LAK on r2SCAN geometries predicts that an O atom (bonded to 3 In and 1 Zn at 2.02 to 2.19 Å) in InGaZnO4 (amorphous, low density, 5.53 g/cm³) (defect-free, melt-quenched sample 2) (remark: such values missed their lab check; a learned potential made the glass) has a quadrupole coupling C_Q of ¹⁷O of -2.07 MHz.

HSE06 on r2SCAN geometries predicts that an O atom (bonded to 1 In, 2 Ga and 1 Zn; 2.64 Å from the defect) at an O vacancy (charge 0; the missing O was bonded to 3 In and 1 Zn; nearest metals Zn at 1.6 Å, In at 2.0 Å, In at 2.2 Å, In at 2.4 Å and In at 3.6 Å) in amorphous In-Ga-Zn oxide (In:Ga:Zn = 5:1:3) (remark: such values missed their lab check; a learned potential made the glass; it may ionize in a larger cell) has a quadrupole coupling C_Q of ¹⁷O of 3.12 MHz.

r2SCAN meta-GGA gives an O atom (bonded to 3 In and 1 Ga; 3.86 Å from the defect) at interstitial H (charge -1; as H on metal; nearest metals In at 1.8 Å, In at 2.2 Å, Zn at 2.4 Å, In at 2.5 Å and In at 3.1 Å) in amorphous indium gallium zinc oxide with an atomic ratio of In:Ga:Zn = 4:2:3 (remark: such values missed their lab check; a learned potential made the glass; usually not the lowest form at this charge) a quadrupole coupling C_Q of ¹⁷O of 1.49 MHz and a field-gradient asymmetry η of 0.85.

LAK on r2SCAN geometries gives an O atom (bonded to 2 In and 1 Ga at 1.83 to 2.21 Å) in amorphous indium gallium zinc oxide with an atomic ratio of In:Ga:Zn = 2:2:1 (defect-free, melt-quenched sample 2) (remark: such values missed their lab check; a learned potential made the glass) a quadrupole coupling C_Q of ¹⁷O of 5.13 MHz.